Computed values

r2SCAN+rVV10 gives orthorhombic Cu2GeSiTe4 (Fmm2) a minimum Si–Te interatomic distance of 2.50 Å, a minimum Cu–Te interatomic distance of 2.55 Å and a minimum Ge–Te interatomic distance of 2.81 Å.

r2SCAN meta-GGA gives orthorhombic SrRhAs2 (Imm2) a minimum Rh–As interatomic distance of 2.44 Å, a shortest As–As distance of 2.57 Å and a minimum Sr–As interatomic distance of 3.16 Å.

r2SCAN meta-GGA gives Ba3Pd2Ga4 (P-6m2) a shortest Ga–Ga distance of 2.54 Å, a minimum Pd–Ga interatomic distance of 2.54 Å, a shortest Pd–Pd distance of 2.54 Å, a minimum Ba–Pd interatomic distance of 3.39 Å and a minimum Ba–Ga interatomic distance of 3.54 Å.

r2SCAN+rVV10 predicts that monoclinic C8H16N4S2 (C2/c) has a minimum H–N interatomic distance of 1.02 Å, a minimum C–H interatomic distance of 1.09 Å, a minimum C–N interatomic distance of 1.31 Å and a minimum C–S interatomic distance of 1.67 Å.

r2SCAN meta-GGA gives monoclinic Ag2Zn3Al (C2/m) a shortest Zn–Zn distance of 2.51 Å, a minimum Zn–Al interatomic distance of 2.57 Å, a minimum Ag–Al interatomic distance of 2.62 Å and a shortest Ag–Ag distance of 2.76 Å.

r2SCAN+U gives cubic KLi3Mn4F12 (Im-3) a minimum Li–F interatomic distance of 1.97 Å, a minimum Mn–F interatomic distance of 2.12 Å and a minimum K–F interatomic distance of 2.82 Å.

r2SCAN meta-GGA predicts that cubic La6Si2ON (Fm-3m) has a minimum La–N interatomic distance of 2.48 Å, a minimum La–O interatomic distance of 2.51 Å and a minimum La–Si interatomic distance of 3.52 Å.

r2SCAN+rVV10 gives Rb2PoCl6 (Fm-3m) a minimum Po–Cl interatomic distance of 2.60 Å and a minimum Rb–Cl interatomic distance of 3.62 Å.

r2SCAN meta-GGA gives cubic LiMg2Ir (Fm-3m) a minimum Li–Mg interatomic distance of 2.73 Å and a minimum Mg–Ir interatomic distance of 2.73 Å.

r2SCAN+rVV10 gives triclinic C13H11Br2NO3S2 (P-1) a minimum H–O interatomic distance of 1.00 Å, a minimum H–N interatomic distance of 1.04 Å, a minimum C–H interatomic distance of 1.08 Å, a minimum C–O interatomic distance of 1.23 Å, a shortest C–C distance of 1.36 Å and a minimum C–N interatomic distance of 1.36 Å.

r2SCAN+rVV10 predicts that monoclinic C8H7BrO2 (P21) has a minimum H–O interatomic distance of 0.98 Å, a minimum C–H interatomic distance of 1.08 Å, a minimum C–O interatomic distance of 1.23 Å, a shortest C–C distance of 1.39 Å and a minimum C–Br interatomic distance of 1.90 Å.

r2SCAN meta-GGA gives monoclinic Y5Ru3 (C2/m) a shortest Ru–Ru distance of 2.55 Å and a minimum Y–Ru interatomic distance of 2.79 Å.

r2SCAN meta-GGA predicts that cubic Sr2IrPtZn6 (Fm-3m) has a minimum Ir–Zn interatomic distance of 2.40 Å, a minimum Pt–Zn interatomic distance of 2.42 Å and a minimum Sr–Zn interatomic distance of 3.40 Å.

r2SCAN meta-GGA gives tetragonal SrLaIn6 (P4/mmm) a shortest In–In distance of 3.38 Å, a minimum La–In interatomic distance of 3.38 Å and a minimum Sr–In interatomic distance of 3.39 Å.

r2SCAN meta-GGA predicts that ScIn2 (I41/amd) has a shortest In–In distance of 3.01 Å and a minimum Sc–In interatomic distance of 3.06 Å.

r2SCAN meta-GGA predicts that cubic TaVWMo (F-43m) has a minimum Ta–Mo interatomic distance of 2.73 Å, a minimum Ta–V interatomic distance of 2.73 Å and a minimum V–W interatomic distance of 2.73 Å.

r2SCAN+U predicts that trigonal NiPtIrO6 (P-31c) has a minimum Ir–O interatomic distance of 1.94 Å, a minimum Pt–O interatomic distance of 1.99 Å and a minimum Ni–O interatomic distance of 2.09 Å.

r2SCAN meta-GGA gives orthorhombic Y3RhZn (Fmmm) a shortest Zn–Zn distance of 2.42 Å and a minimum Y–Rh interatomic distance of 2.93 Å.

r2SCAN meta-GGA predicts that monoclinic Y2Si (C2/m) has a shortest Si–Si distance of 2.45 Å and a minimum Y–Si interatomic distance of 2.91 Å.

r2SCAN meta-GGA predicts that hexagonal PuHS (P-6m2) has a minimum Pu–H interatomic distance of 2.22 Å and a minimum Pu–S interatomic distance of 2.92 Å.

r2SCAN meta-GGA gives triclinic V5Mo4Cr2 (P-1) a shortest Cr–Cr distance of 2.51 Å, a shortest V–V distance of 2.52 Å and a minimum V–Mo interatomic distance of 2.57 Å.

r2SCAN meta-GGA gives monoclinic HfCuZn11 (C2/m) a minimum Cu–Zn interatomic distance of 2.48 Å, a shortest Zn–Zn distance of 2.51 Å and a minimum Hf–Zn interatomic distance of 3.00 Å.

r2SCAN meta-GGA predicts that tetragonal WPt2Zn (P4/mmm) has a minimum Pt–Zn interatomic distance of 2.73 Å and a minimum W–Pt interatomic distance of 2.76 Å.

r2SCAN meta-GGA predicts that tetragonal MgV4Ir5 (P4/mmm) has a minimum V–Ir interatomic distance of 2.56 Å and a minimum Mg–Ir interatomic distance of 2.78 Å.